First-principles data

hydroxylated monoclinic ZrO2(-111) with 4.5 bridging OH nm⁻², H2O adsorbed on a full inhibitor layer of acetic acid (bound by AcOH + OH* → C2H3O2* + H2O; 4.5 per nm²), A = 1.33 nm², P = 10 Pa; transition-state theory on HSE06-D3(BJ)//r2SCAN+rVV10 (remark: r2SCAN+rVV10 missed its lab check on layers' densities and losses); log10 θ_eq of the intact molecule at 250 °C, neglecting reactions -1.9
bare Mo(110), benzaldehyde adsorbed, 1.12 nm² cell, gas at 10 Pa; transition-state theory on r2SCAN+rVV10; log10 θ_eq of the intact molecule at 250 °C, neglecting reactions 0.0
methylated amorphous SiO2 with 2.8 Si-CH3/nm² and 1.4 OH/nm² (model of SiOCH), butanal adsorbed, A = 1.45 nm², P = 10 Pa; transition-state theory on optB88-vdW//r2SCAN+rVV10 (remark: not checked against measurements; one patch of a glass that a learned potential made; the slab may have a lower form); log10 θ_eq of the intact molecule at 250 °C, neglecting reactions -4.3
clean W(110), tetrakis(dimethylamido)hafnium adsorbed on a full inhibitor layer of thiophene (bound by thiophene → C4H4S*; 2.7 per nm²), less one molecule per cell,, A = 1.48 nm², P = 10 Pa; transition-state theory on r2SCAN+rVV10 (remark: not checked against measurements; with estimated vibrations); log10 θ_eq of the intact molecule at 250 °C, neglecting reactions -5.2
OH-terminated amorphous HfO2 (6.7 OH nm⁻²), H2O adsorbed on a full inhibitor layer of methoxytrimethylsilane (bound by SiMe3(OMe) + H* → SiC3H9* + CH4O; 2.5 per nm²), A = 1.19 nm², P = 10 Pa; transition-state theory on optB88-vdW//r2SCAN+rVV10 (remark: r2SCAN+rVV10 missed its lab check on layers' densities and losses; one patch of a glass that a learned potential made); log10 θ_eq of the intact molecule at 250 °C, neglecting reactions -3.7
amorphous Si3N4 with 4.3 NH2 and 4.3 NH per nm², tetrakis(dimethylamido)hafnium adsorbed on a full inhibitor layer of trichloro(propyl)silane (bound by Si(nPr)Cl3 + H* → SiC3H7Cl2* + HCl; 2.6 per nm²), 1.16 nm² cell, gas at 10 Pa; transition-state theory on HSE06-D3(BJ)//r2SCAN+rVV10 (remark: not checked against measurements; one patch of a glass that a learned potential made; the slab has a lower form; with estimated vibrations); log10 θ_eq of the intact molecule at 250 °C, neglecting reactions -8.1
Cu2O(100) with 5.6 bridging OH per nm² (a model of copper's native oxide), bis(ethylcyclopentadienyl)ruthenium adsorbed on a full inhibitor layer of acetic acid (bound by AcOH + OH* → C2H3O2* + H2O; 5.6 per nm²), 1.43 nm² cell, gas at 10 Pa; transition-state theory on r2SCAN+rVV10 (remark: not checked against measurements; with estimated vibrations); log10 θ_eq of the intact molecule at 250 °C, neglecting reactions -9.0
clean Ru(0001), tetrakis(dimethylamido)hafnium adsorbed on a full inhibitor layer of butylamine (bound by BuNH2 → C4H10N* + ½ H2; 2.5 per nm²), less one molecule per cell,, A = 1.57 nm², P = 10 Pa; transition-state theory on optB88-vdW//r2SCAN+rVV10 (remark: not checked against measurements; with estimated vibrations); log10 θ_eq of the intact molecule at 250 °C, neglecting reactions -3.8